Simulation summary

Eu3VO6 (space group Cmc21) by DFT-r2SCAN -> magnetization 1.53 T, spin polarisation at the Fermi level 100 %
Ta2VSb (space group Ama2) by DFT-r2SCAN -> mean atomic volume 17.2 Å3/atom